wurtzite ZnO with Y on 12.5% of the cation sites and compensating vacancies on 6.25% of the cation sites, stress-free, one quasi-random Zn39Y6O48 cell
functional: r2SCAN
remark: the same calculation in r2SCAN+rVV10 missed its lab check
high-frequency dielectric constant perpendicular to the c axis: 4.11
extraordinary component of the high-frequency dielectric tensor, E ∥ c: 4.19